Simulation summary

Calculations on NbMoC2 (space group P-6) with OFR2 (remark: doubtful: it includes the strain energy of another functional's geometry) yield a ΔE vs. P-62m order of 0.839 meV atom⁻¹. With ωB97X, we obtain for Ba₂Br₃I₃Pb (space group #143) (remark: doubtful: it includes the strain energy of another functional's geometry) a ΔE vs. P-62m order of 52.30 meV atom⁻¹.